{"formula": "CuGa3As2Se2", "sg": "P-4m2", "case": "T = 300 K", "xc": "r2SCAN meta-GGA", "phonon frequency below which 50% of the heat is carried [cm⁻¹]": 38, "phonon frequency below which 90% of the heat is carried [cm⁻¹]": 96}
{"formula": "Sr5Bi2Te2S6", "sg": "P-3m1", "case": "T = 600 K", "xc": "r2SCAN+rVV10", "phonon frequency below which 50% of the heat is carried [cm⁻¹]": 43, "phonon frequency below which 90% of the heat is carried [cm⁻¹]": 123}
{"formula": "MgCd2ZnSe4", "sg": "I-4", "case": "at 300 K", "xc": "r2SCAN+rVV10", "phonon frequency below which 50% of the heat is carried [cm⁻¹]": 28, "phonon frequency below which 90% of the heat is carried [cm⁻¹]": 73}
{"formula": "Ca3C3Se", "sg": "P-6m2", "case": "T = 300 K", "xc": "r2SCAN meta-GGA", "phonon frequency below which 50% of the heat is carried [cm⁻¹]": 79, "phonon frequency below which 90% of the heat is carried [cm⁻¹]": 242}
{"formula": "Gd7LuO12", "sg": "I212121", "case": "T = 600 K", "xc": "r2SCAN meta-GGA", "phonon frequency below which 50% of the heat is carried [cm⁻¹]": 46, "phonon frequency below which 90% of the heat is carried [cm⁻¹]": 106}
{"formula": "Bi2WO4(TeO3)2", "sg": "C2/c", "case": "T = 300 K", "xc": "r2SCAN+rVV10", "phonon frequency below which 50% of the heat is carried [cm⁻¹]": 36, "phonon frequency below which 90% of the heat is carried [cm⁻¹]": 244}
{"formula": "M-europium tantalate", "case": "T = 600 K", "xc": "r2SCAN meta-GGA", "phonon frequency below which 50% of the heat is carried [cm⁻¹]": 68, "phonon frequency below which 90% of the heat is carried [cm⁻¹]": 373}
{"formula": "Cs2Mo3O9(SeO3)", "sg": "P63", "case": "T = 600 K", "xc": "r2SCAN meta-GGA", "phonon frequency below which 50% of the heat is carried [cm⁻¹]": 62, "phonon frequency below which 90% of the heat is carried [cm⁻¹]": 679}
{"formula": "SrCa4P8", "sg": "C2/m", "case": "T = 600 K", "xc": "r2SCAN meta-GGA", "phonon frequency below which 50% of the heat is carried [cm⁻¹]": 63, "phonon frequency below which 90% of the heat is carried [cm⁻¹]": 173}
{"formula": "wurtzite-stannite Cu2MnSiS4", "case": "T = 300 K", "xc": "r2SCAN meta-GGA", "phonon frequency below which 50% of the heat is carried [cm⁻¹]": 38, "phonon frequency below which 90% of the heat is carried [cm⁻¹]": 63}
{"formula": "CaBi2HfO6", "sg": "R3", "case": "T = 300 K", "xc": "r2SCAN meta-GGA", "phonon frequency below which 50% of the heat is carried [cm⁻¹]": 38, "phonon frequency below which 90% of the heat is carried [cm⁻¹]": 143}
{"formula": "Na3LiPb2O6", "sg": "C2/m", "case": "T = 300 K", "xc": "r2SCAN meta-GGA", "phonon frequency below which 50% of the heat is carried [cm⁻¹]": 48, "phonon frequency below which 90% of the heat is carried [cm⁻¹]": 154}
{"formula": "TaIrSi", "sg": "F-43m", "case": "T = 600 K", "xc": "r2SCAN meta-GGA", "phonon frequency below which 50% of the heat is carried [cm⁻¹]": 72, "phonon frequency below which 90% of the heat is carried [cm⁻¹]": 141}
{"formula": "rock salt columbium carbide", "sg": "Fm-3m", "case": "T = 300 K", "xc": "r2SCAN meta-GGA", "phonon frequency below which 50% of the heat is carried [cm⁻¹]": 157, "phonon frequency below which 90% of the heat is carried [cm⁻¹]": 204}
{"formula": "La2PtO4", "sg": "Cmce", "case": "T = 300 K", "xc": "r2SCAN meta-GGA", "phonon frequency below which 50% of the heat is carried [cm⁻¹]": 59, "phonon frequency below which 90% of the heat is carried [cm⁻¹]": 198}
{"formula": "monoclinic zirconium(IV) oxide", "case": "T = 600 K", "xc": "r2SCAN meta-GGA", "phonon frequency below which 50% of the heat is carried [cm⁻¹]": 104, "phonon frequency below which 90% of the heat is carried [cm⁻¹]": 371}
{"formula": "layered perovskite distrontium titanate", "case": "T = 300 K", "xc": "r2SCAN meta-GGA", "phonon frequency below which 50% of the heat is carried [cm⁻¹]": 99, "phonon frequency below which 90% of the heat is carried [cm⁻¹]": 356}
{"formula": "SrGa2Se2S2", "sg": "Cccm", "case": "at 300 K", "xc": "r2SCAN+rVV10", "phonon frequency below which 50% of the heat is carried [cm⁻¹]": 41, "phonon frequency below which 90% of the heat is carried [cm⁻¹]": 135}
{"formula": "LaMgB3O7", "sg": "Cmme", "case": "T = 300 K", "xc": "r2SCAN meta-GGA", "phonon frequency below which 50% of the heat is carried [cm⁻¹]": 100, "phonon frequency below which 90% of the heat is carried [cm⁻¹]": 480}
{"formula": "Cs2HfS3", "sg": "Cmcm", "case": "T = 300 K", "xc": "r2SCAN+rVV10", "phonon frequency below which 50% of the heat is carried [cm⁻¹]": 47, "phonon frequency below which 90% of the heat is carried [cm⁻¹]": 298}
{"formula": "CoGeF6", "sg": "R-3", "case": "T = 300 K", "xc": "r2SCAN+U", "phonon frequency below which 50% of the heat is carried [cm⁻¹]": 64, "phonon frequency below which 90% of the heat is carried [cm⁻¹]": 156}
{"formula": "Sr2ZnBiN", "sg": "P21/m", "case": "at 600 K", "xc": "r2SCAN+rVV10", "phonon frequency below which 50% of the heat is carried [cm⁻¹]": 35, "phonon frequency below which 90% of the heat is carried [cm⁻¹]": 88}
{"formula": "hexagonal Gd2O3", "sg": "P-3m1", "case": "at 600 K", "xc": "r2SCAN meta-GGA", "phonon frequency below which 50% of the heat is carried [cm⁻¹]": 74, "phonon frequency below which 90% of the heat is carried [cm⁻¹]": 367}
{"formula": "Ca2LaRuO6", "sg": "Pc", "case": "at 300 K", "xc": "r2SCAN meta-GGA", "phonon frequency below which 50% of the heat is carried [cm⁻¹]": 51, "phonon frequency below which 90% of the heat is carried [cm⁻¹]": 196}